When interstitial Ta at a vacancy Frank partial dislocation in Si (space group Fd$\bar{3}$m) (Burgers vector 1/3⟨111⟩, line along ⟨110⟩, fault plane (111), core structure: 5/7 ring, with every atom fourfold, one defect per 15.4 Å of line) is calculated with HSE06 on r2SCAN geometries (remark: not checked against measurements), the lowest-formation-energy charge state in the dislocation core, E$_{F}$ at midgap is 0.00 e, the lowest-formation-energy charge state in the bulk crystal, E$_{F}$ at midgap is 0.00 e, the core-site defect level (+1/0) above bulk E$_{v}$ is 0.52 eV, the core-site defect level (0/-1) above bulk E$_{v}$ is 0.62 eV, the bulk defect level (+2/+1) above E$_{v}$ is 0.38 eV and the bulk defect level (+1/0) above E$_{v}$ is 0.55 eV.